Calculated properties

| Compound | Space group | Case | Method | Remark | Work function φ [eV] |
|---|---|---|---|---|---|
| Fe5Pt2Pd2Ni | P4mm, #99 | (110) slab, 3.7-Å-thick slab | HSE06 | - | 4.64 |
| Ti6NO2 | P-31m, #162 | (11-20) slab, 5.1-Å-thick slab | MGGAC | - | 3.59 |
| Au2Ga5 | - | film, in (001) orientation,, approximately 10 Å thick, indexed in the ordered unit cell, with Hg on the outermost Au sites | r²SCAN | - | 4.21 |
| CuInSn | R-3m, #166 | (11-20) slab, 4.5-Å-thick slab | r²SCAN | - | 4.21 |
| TaFe | Pm-3m, #221 | (110) slab, 8.6-Å-thick slab | HISS | doubtful | 4.54 |
| ordered Ba2.5Ca0.5Mg2 | P4/mmm, #123 | (101) slab, 12.7-Å-thick slab | r²SCAN | - | 2.67 |
| In5Sn2 | C2/m, #12 | (001) slab, 22.1-Å-thick slab | PBEsol | - | 3.96 |
| CrAl | Pnma, #62 | (010) slab, 4.1-Å-thick slab | PBEsol | doubtful | 4.64 |
| Sc2Cu2In | P4/mbm, #127 | (100) slab, 14.3-Å-thick slab | SCAN+rVV10 | - | 3.53 |
| Mg5HfAu6 | C2/m, #12 | (100) slab, 20.9-Å-thick slab | LDA | - | 4.36 |
| CaAuGa | Imm2 | (100) surface, 6.7 Å film | r²SCAN | - | 3.81 |
| Rh5Ge3 | - | film, in (100) orientation,, about 14 Å thick, with gold in place of the outermost rhodium | HSE06 | - | 4.52 |
| TiTa2Nb2 | C2/m, #12 | (110) slab, 13.0-Å-thick slab | HISS | - | 3.96 |
| Sc5Sb4S | I4/mmm | (110) surface, 11.4 Å film | r2SCAN+D3(BJ)-ATM+SOC | - | 4.02 |
| BaPdAs | P-6m2, #187 | (11-20) slab, 6.5-Å-thick slab | PBEsol+SOC | - | 3.22 |
| Ir3Ni7 | C2/m, #12 | (110) slab, 10.4-Å-thick slab | PBEsol | - | 5.04 |
| OsAl2 | I4/mmm | (001) surface, 8.3 Å film | TASK | - | 2.51 |
| Sr4Mg5La | P4/mmm, #123 | (101) slab, 12.0-Å-thick slab | PBEsol | - | 2.93 |
| Hf3NbCN2 | Imm2, #44 | (010) slab, 9.0-Å-thick slab | vdW-DF-cx | - | 2.94 |
| Nb2Ru3In | P4/mmm, #123 | (110) slab, 4.5-Å-thick slab | PBEsol | - | 4.60 |
| ordered Zr0.2Ti0.8 | I4/m, #87 | (100) slab, 13.1-Å-thick slab | PBEsol | - | 3.63 |
| CaCuPtGe2 | I-4m2 | (100) surface, 4.2 Å film | HSE12+SOC | - | 3.84 |
| TaW2S4Se2 | Cm, #8 | nanosheet, layer count 1 | rVV10 | doubtful | 5.43 |
| CaIn2SnBi2 | Pmc21, #26 | (110) slab, 12.7-Å-thick slab | HISS | - | 3.28 |